Calculated properties

Formula & Symmetry & Theory & Computed largest energy gap near the Fermi level [eV] & Computed energy separation between the highest filled and lowest empty states [eV] \\
\hline
InGa3Se3S & R3m, rhombohedral & HSE06+D3(BJ) & 1.692 & 1.692 \\